Calculated properties

Crystal	Symmetry	Case	Functional	Result
intermetallic Fe<sub>3</sub>Co<sub>2</sub>Ni	#123	neutral Fe-on-Ni antisite (FeNi), 24-atom supercell, referenced to the pure elements	PBEsol	E<sub>f</sub> -0.2 eV
L12 Ni<sub>3</sub>Ga(111) surface	-	slab thickness = 6.2 Å	PBE	vacuum work function 4.8 eV